Simulation summary

## Sn2SiS4 in Cm
r²SCAN results
formation energy: -0.56 eV/atom